compound; space group; method; result
SrPd4GaSn2; R-3m; r2SCAN meta-GGA; "nearest neighbours (Pd–Ga) 2.46 Å; nearest neighbours (Pd–Sn) 2.61 Å; nearest neighbours (Sr–Pd) 3.39 Å"
TiMn5Co6; Immm, orthorhombic; r2SCAN meta-GGA; magnetic moment 1.78 μB/atom
Cu5Al; P-62m, hexagonal; r2SCAN meta-GGA; "shear modulus 56.2 GPa; Young's modulus 151 GPa; Poisson ratio 0.34; density 8.05 g/cm³; hydrostatic bulk modulus 155 GPa; universal anisotropy index 0.42"
Sr2SnSe4; P21/c, monoclinic; r2SCAN+rVV10 shifted to the HSE06 gap; "refractive index at 589 nm (along a) 2.61; refractive index at 589 nm (along b) 2.89; refractive index at 589 nm (perpendicular to the ab plane) 2.98"
BaPdGeSi2; I4mm; r2SCAN meta-GGA; bulk modulus 76 GPa
LaAg2Al2; P4/nmm, tetragonal; r2SCAN meta-GGA; bulk modulus 83 GPa
Ca2Pt3GeSi4; P-4m2, tetragonal; r2SCAN meta-GGA; "plasma frequency 4.86 eV; rms Fermi velocity 6.49 ×10⁵ m/s; resistivity times mean free path 14.8 ×10⁻¹⁶ Ω m²; lowest plasma frequency 2.42 eV; highest plasma frequency 5.70 eV; resistivity times mean free path along best axis 11.1 ×10⁻¹⁶ Ω m²"
La5RuGe2; Pbam, orthorhombic; r2SCAN meta-GGA; "absorption of a small sphere in water (400 to 700 nm) 14 μm²/μm³; absorption of a small sphere in water (700 to 1350 nm) 5.2 μm²/μm³"
K2PbNpCl8; P2/m, monoclinic; r2SCAN+rVV10; formation energy -2.03 eV/atom
Zr2Se; Pnnm, orthorhombic; r2SCAN meta-GGA; "permittivity at 633 nm (ε1) 1.7; permittivity at 633 nm (ε2) 21"
Mg4Ir7Si6; Im-3m, cubic; r2SCAN meta-GGA; "absorption of a small sphere in water (400 to 700 nm) 10 μm²/μm³; absorption of a small sphere in water (700 to 1350 nm) 6.6 μm²/μm³"
LaNiPdAl; P63mc, hexagonal; r2SCAN meta-GGA; "wavelength (dip in reflectance) 650 nm; reflectance (dip in reflectance) 50 %"